We ran transition-state theory on RPBE with PBEsol's prefactor on a single Ru adatom on the Cu(100) surface whose outermost layer is one-quarter Co (remark: not checked against measurements; the added element's arrangement is assumed; the prefactor is assumed, and may be tenfold off) and found that its exchange rate per path with a surface atom at 25 °C is 1400 s⁻¹, its exchange rate per path with a surface atom at 100 °C is 110000 s⁻¹, its exchange rate per path with a surface atom at 250 °C is 1.7e+07 s⁻¹ and its exchange rate per path with a surface atom at 400 °C is 2.7e+08 s⁻¹.

When a single V adatom on Pt(100) is calculated with transition-state theory on r2SCAN+rVV10 (remark: this method missed its lab check on barriers; functionals disagree on its spin; the prefactor is assumed, and may be tenfold off), the exchange rate per path with a surface atom at 25 °C is 5.3e+06 s⁻¹, the exchange rate per path with a surface atom at 100 °C is 8.7e+07 s⁻¹, the exchange rate per path with a surface atom at 250 °C is 2.1e+09 s⁻¹ and the exchange rate per path with a surface atom at 400 °C is 1.2e+10 s⁻¹.

When a single Co adatom on Ta(110) with Cr in a quarter of its top layer is calculated with transition-state theory on RPBE with PBEsol's prefactor (remark: not checked against measurements; functionals disagree on its spin; the added element's arrangement is assumed; the prefactor is assumed, and may be tenfold off), the exchange rate per path with a surface atom at 25 °C is 0.075 s⁻¹, the exchange rate per path with a surface atom at 100 °C is 40 s⁻¹, the exchange rate per path with a surface atom at 250 °C is 50000 s⁻¹ and the exchange rate per path with a surface atom at 400 °C is 2.7e+06 s⁻¹.

When a single Mn adatom on the Ir(110) surface is calculated with transition-state theory on RPBE with PBEsol's prefactor (remark: the same calculation in r2SCAN+rVV10 missed its lab check on barriers; the prefactor is assumed, and may be tenfold off), the exchange rate per path with a surface atom at 25 °C is 6.5e-06 s⁻¹, the exchange rate per path with a surface atom at 100 °C is 0.023 s⁻¹, the exchange rate per path with a surface atom at 250 °C is 240 s⁻¹ and the exchange rate per path with a surface atom at 400 °C is 42000 s⁻¹.